DFT results

lone Sb ad-atom on Nb(110) by r2SCAN+rVV10 -> adatom–Nb bond length (shortest) at the most stable site 2.75 angstrom, adatom z coordinate at its ground-state site, with the clean surface's topmost atom at z = 0 2.12 angstrom, Bader charge at the preferred adsorption site -0.74 e, magnitude of the adatom's Hirshfeld magnetic moment (spin only) at the lowest-energy site 0.00 Bohr magnetons